First-principles data

HSE06 run on orthorhombic GeSi3O8 (No. 65) finished: theoretical largest eigenvalue gap in the neighborhood of the Fermi level = 5.981 eV, theoretical energy gap between occupied and unoccupied states = 5.981 eV